NdGaO3 (Pnma) was studied in a model fitted to full electron-phonon transport (PBEsol, on bands fitted to HSE06's), where its best power factor with electrons, as a mean over directions, by a model fitted to full matrix elements equals 3.6 μW/(cm K²).
Within a model fitted to full electron-phonon transport (PBEsol, on bands fitted to HSE06's), orthorhombic K2AuP (Cmcm) is found to have a best power factor with electrons, as a mean over directions, by a model fitted to full matrix elements of 5.0 μW/(cm K²).
tetragonal Cd3BeS4 (I-42m) was studied in a model fitted to full electron-phonon transport (PBEsol, on bands fitted to HSE06's), where its best power factor with electrons, as a mean over directions, by a model fitted to full matrix elements equals 3.8 μW/(cm K²).
Within a model fitted to full electron-phonon transport (PBEsol, on bands fitted to HSE06's), NaZnP (P4/nmm) is found to have a best power factor with electrons, as a mean over directions, by a model fitted to full matrix elements of 5.3 μW/(cm K²).
Within a model fitted to full electron-phonon transport (PBEsol, on bands fitted to HSE06's, with spin-orbit coupling), tetragonal Cu2MgSiTe4 (I-42m) is found to have a best power factor with electrons, as a mean over directions, by a model fitted to full matrix elements of 18 μW/(cm K²).
tetragonal SrCu2O2 (I4_1/amd) (carriers: both) was studied in a model fitted to full electron-phonon transport (PBEsol, on bands fitted to HSE06's, with spin-orbit coupling), where its best power factor with electrons, as a mean over directions, by a model fitted to full matrix elements equals 4.6 μW/(cm K²).
cubic RhSbS (P2_13) was studied in a model fitted to full electron-phonon transport (PBEsol, on bands fitted to HSE06's, with spin-orbit coupling), where its best power factor with electrons, as a mean over directions, by a model fitted to full matrix elements equals 17 μW/(cm K²).
trigonal InGeO3 (P-31m) was studied in a model fitted to full electron-phonon transport (PBEsol, on bands fitted to HSE06's), where its best power factor with electrons, as a mean over directions, by a model fitted to full matrix elements equals 3.8 μW/(cm K²).